Compound & Space group & System & Method & Remark & Result \\
\hline
monoclinic DyBiSbAsSe6 & P21/m & - & Meep, on r2SCAN with the gap of HSE06 & - & WGP ER (λ = 365 nm) 48.9 dB; TM transmittance of the wire-grid polarizer at 365 nm 60 % \\
rhombohedral SbSiSe3 & R-3 & gap: HSE06, wavelength: 365, period: 100, width: 30, height: 150 & Meep, on r2SCAN+rVV10 with the gap of HSE06 & - & WGP ER (λ = 365 nm) 53.2 dB; TM transmittance of the wire-grid polarizer at 365 nm 58 % \\
δ-WC & - & gap: HSE06, wavelength: 365, period: 100, width: 30, height: 150 & an index that was given by hand & a lower bound, with an index that was given by hand & WGP ER (λ = 365 nm) 67.6 dB \\
trigonal ScGe2SbSe5 & P3m1 & gap: HSE06, wavelength: 365, period: 100, width: 30, height: 150 & an index that was given by hand & a lower bound, with an index that was given by hand & WGP ER (λ = 365 nm) 67.6 dB \\
tetragonal WGeSi & P4/nmm & gap: HSE06, wavelength: 365, period: 100, width: 30, height: 150 & Meep, on PBEsol & - & WGP ER (λ = 365 nm) 50.1 dB; TM transmittance of the wire-grid polarizer at 365 nm 56 % \\
trigonal SrMg2Sb2 & P-3m1 & - & Meep, on r2SCAN with the gap of HSE06 & - & WGP ER (λ = 365 nm) 46.6 dB; TM transmittance of the wire-grid polarizer at 365 nm 58 % \\
tetragonal Ga4SnSb3 & I-42m & - & Meep, on r2SCAN & - & WGP ER (λ = 365 nm) 53.3 dB; TM transmittance of the wire-grid polarizer at 365 nm 59 % \\
Y2TaReB8 & Pmc21 & - & Meep, on r2SCAN with the gap of HSE06 & - & WGP ER (λ = 365 nm) 35.5 dB; TM transmittance of the wire-grid polarizer at 365 nm 64 % \\
tetragonal TaNb2O3 & P4/mmm & - & Meep, on r2SCAN & - & WGP ER (λ = 365 nm) 22.5 dB; TM transmittance of the wire-grid polarizer at 365 nm 65 % \\
rhombohedral Y3ZrO6 & R-3 & - & Meep, on r2SCAN with the gap of HSE06 & - & WGP ER (λ = 365 nm) 0.6 dB; TM transmittance of the wire-grid polarizer at 365 nm 94 % \\
La6Al14Sn18Ge2Sb19 & P-3m1 & gap: HSE06, wavelength: 365, period: 100, width: 30, height: 150 & Meep, on r2SCAN & - & WGP ER (λ = 365 nm) 55.6 dB; TM transmittance of the wire-grid polarizer at 365 nm 59 % \\
orthorhombic Ca5YPbCBiO & Pmmm & gap: HSE06, wavelength: 365, period: 100, width: 30, height: 150 & Meep, on r2SCAN & - & WGP ER (λ = 365 nm) 26.1 dB; TM transmittance of the wire-grid polarizer at 365 nm 66 % \\
tetragonal NiSc2RuTe2 & I-42d & - & Meep, on r2SCAN with the gap of HSE06 & - & WGP ER (λ = 365 nm) 42.8 dB; TM transmittance of the wire-grid polarizer at 365 nm 61 % \\
monoclinic Ag6Sn3Ge3Si4P12 & Cm & - & Meep, on r2SCAN with the gap of HSE06 & - & WGP ER (λ = 365 nm) 66.7 dB; TM transmittance of the wire-grid polarizer at 365 nm 58 % \\
trigonal MoAlGe & P3112 & - & Meep, on r2SCAN & - & WGP ER (λ = 365 nm) 52.7 dB; TM transmittance of the wire-grid polarizer at 365 nm 59 % \\
orthorhombic Bi2SnS4 & Pnma & gap: own, wavelength: 365, period: 100, width: 30, height: 150 & Meep, on r2SCAN with the gap of VASP's r2SCAN & - & WGP ER (λ = 365 nm) 49.1 dB; TM transmittance of the wire-grid polarizer at 365 nm 60 % \\
hexagonal W2OsN & P63/mmc & - & Meep, on r2SCAN & - & WGP ER (λ = 365 nm) 52.2 dB; TM transmittance of the wire-grid polarizer at 365 nm 55 % \\
ZnRu2Te5 & Imm2 & - & Meep, on r2SCAN+rVV10 with the gap of HSE06 & - & WGP ER (λ = 365 nm) 48.5 dB; TM transmittance of the wire-grid polarizer at 365 nm 60 % \\
tetragonal Bi2O2Te & I4/mmm & - & Meep, on r2SCAN with the gap of HSE06 & - & WGP ER (λ = 365 nm) 45.8 dB \\
hexagonal ReB2 & P63/mmc & - & Meep, on r2SCAN & - & WGP ER (λ = 365 nm) 27.4 dB; TM transmittance of the wire-grid polarizer at 365 nm 66 % \\
cubic Hf4Ru7As6 & Im-3m & gap: HSE06, wavelength: 365, period: 100, width: 30, height: 150 & Meep, on PBEsol & - & WGP ER (λ = 365 nm) 42.6 dB; TM transmittance of the wire-grid polarizer at 365 nm 63 % \\
trigonal CaLaAl4Si4 & P-3m1 & - & Meep, on r2SCAN & - & WGP ER (λ = 365 nm) 45.8 dB; TM transmittance of the wire-grid polarizer at 365 nm 61 % \\
cubic ScMgRhSn & F-43m & - & Meep, on r2SCAN with the gap of HSE06 & - & WGP ER (λ = 365 nm) 62.3 dB; TM transmittance of the wire-grid polarizer at 365 nm 57 % \\
orthorhombic YTaRhIrSb2 & I212121 & - & Meep, on r2SCAN with the gap of HSE06 & - & WGP ER (λ = 365 nm) 50.3 dB; TM transmittance of the wire-grid polarizer at 365 nm 59 % \\